| formula | symmetry | system | theory | elastic strain energy [meV atom⁻¹] | average in-plane stress (tensile positive) [GPa] |
|---|---|---|---|---|---|
| ordered Si0.5Ge2.5N4 | Pm, No. 6 | under biaxial strain of +0.75% in the (001) plane | PBEsol | 1.437 | 2.681 |